Computed values

- Zn₂VN₃ (space group Cmc2₁), Zn_{N}, Wyckoff position 4a (0, 0.35, 0.85): HSE06 (remark: further charges may be stable) trap level Et − Ev (3+/2+) 0.83 eV, trap depth Ec − Et (3+/2+) 1.52 eV, trap level Et − Ev (2+/1+) 1.48 eV, trap depth Ec − Et (2+/1+) 0.87 eV, trap level Et − Ev (1+/0) 1.94 eV, donor ionization energy (1+/0) 0.41 eV
- PbTi₂O₆ (space group C2/m), Vac_{Pb}: HSE06 (remark: further charges may be stable) trap level Et − Ev (4+/0) 1.30 eV, trap depth Ec − Et (4+/0) 0.92 eV, trap level Et − Ev (0/4−) 1.89 eV, trap depth Ec − Et (0/4−) 0.33 eV